Within r²SCAN+DMFT at 600 K, orthorhombic CaNbO3 is found to have a share of the density of states projected onto magnetic ions at the poorer gap edge in dynamical mean-field theory (0 if there is no gap or a wide band sets it) of 0.00 %.